Computed values

compound	case	method	W-O bond length of the newly formed bond in the product [Å]
monoclinic HfO2(-111) with hydroxyl coverages of 2.3 OH/nm² (terminal) and 2.3 OH/nm² (bridging)	reaction O-H* + W(NtBu)2(NMe2)2 → O-W(NtBu)2(NMe2)* + HNMe2 (first ligand exchange), 1.31 nm² cell	r2SCAN+rVV10	1.92